First-principles data

[HISS] Lu2Zr2O7 in C2/m, (110) surface, 16.3 Å film: calculated smallest valence-to-conduction band gap at the same k-point = 5.752 eV
[vdW-DF] Ba2 Mg1 Sn6(11-20) surface in P-3m1, 13.9 Å film: density of states within about 0.2 eV of the Fermi energy = 0.436 states/eV per atom
[TM] Au1 Sn1 in Pnma: density of states within about 0.2 eV of the Fermi energy = 0.455 states/eV per atom
[r2SCAN] Ca2 Ga4 Ge1 Sn1 in Cmmm: crystallographic density Dx = 5.393 g/cm3, average nearest-neighbor distance = 3.049 Å, mean bond length at the Sn site for 12-fold coordination = 3.128 Å, mean bond length at the Ge site for 12-fold coordination = 3.086 Å
[HSE06] YMoO4 in I41/amd (remark: doubtful: it includes the strain energy of another functional's geometry): ΔHf = -2.7 eV per atom
[PBEsol] Co2 Ni4 Ta1 Ti1 in Pmm2: magnetic moment = 0.2 μ_B/atom
[PBEsol] S1 Sc4 in R-3m: ΔHf = -0.7 eV per atom
[BEEF-vdW] Al1 N6 Sc4 Y1 in C2/m, neutral Al on the Sc site (site 2 of 2), 36-atom cell (remark: doubtful: the cells may differ in a second way, such as a distortion that only some of them made, so their differences needn't come from the stated change): calculated maximum bandgap in the neighbourhood of the Fermi energy = 0.532 eV, calculated energy gap between occupied and unoccupied states = 0.532 eV